r2SCAN meta-GGA predicts that an In atom (bonded to 5 O; 2.69 Å from the defect) at an O vacancy holding two H (charge +2; as one H on metal and a hydroxyl; the missing O was bonded to 3 Ga; nearest metals Ga at 1.8 Å, Ga at 2.4 Å, Ga at 2.8 Å, Ga at 2.9 Å and Ga at 3.1 Å) in amorphous InGaZnO_x (In/Ga/Zn molar ratio 1/4/1) (remark: not checked against measurements; a learned potential made the glass; without the cell's charged background, about 0.2 eV higher per unit of positive charge; with the core hole its sign may differ) has an In 1s XPS binding energy shift (initial-state approximation) referenced to the mean of all In sites in the defect-free film of 0.17 eV and an initial-state In 1s core-level shift (CLS) from the same atom's binding energy in the pristine structure of 0.15 eV.